According to rev-vdW-DF2, CH$_3$C(CH)NH$_2$(ads) → CH$_3$C(C)NH$_2$(ads) + H(ads) on CoSi$_2$(110) with mixed Co/Si termination (remark: not checked against measurements) has a surface reaction energy ΔE, each adsorbate in its own cell of 0.59 eV.
At the r2SCAN ΔSCF on HSE06 geometries level, a Si atom (bonded to 3 Si at 2.35 to 2.41 Å; 2.2 Å from the defect's centre; 7.3 Å into the Si0.75Ge0.25 from the Si0.75Ge0.25/SiO2 interface at the channel's lower face) at a Si vacancy (charge -1; spin moment 1 μB; 7.3 Å into the Si0.75Ge0.25 from the Si0.75Ge0.25/SiO2 interface at the channel's upper face) in a stack of HfO2/SiO2 on Si0.75Ge0.25(001) strained to Si (remark: atoms' shifts narrowly missed their lab check; one small model of the interface; the alloy is an ordered stand-in; the mean of any spin-split line; includes a move of the unpaired electrons, which photoemission may not show; the frozen core made Si's shifts 12% too large in test molecules) shows a Si 2p CLS vs. the mean BE in the defect-free Si$_{0.75}$Ge$_{0.25}$ interior of -0.86 eV.